Q: What does r2SCAN+rVV10 give for an isolated slab with 8 metal-atom layers built from bulk P42/nmc ZrO2 in the (112) orientation (indexed on a 3.6 × 3.6 × 5.2 Å cell, 1×2 cell, bare) (remark: not checked against measurements; it may have no barrier to the lower form; only metastable)?
A: The out-of-plane distance between metal-ion layers 7 and 8, numbered from the termination with the higher vacuum level is 1.452 Å.

Q: What does harmonic transition-state theory on rev-vdW-DF2 give for the formation of TiN* and Br* from adsorbed TiNBr on (100)-oriented TiN with N/Ti surface termination (remark: this method missed its lab check on barriers)?
A: The 200 °C forward rate constant, log10(k/s⁻¹) is 1.2, the 300 °C forward rate constant, log10(k/s⁻¹) is 3.2, the 400 °C forward rate constant, log10(k/s⁻¹) is 4.5 and the log10 k_b (s⁻¹ per site, unit coverages) at 300 °C is 12.0.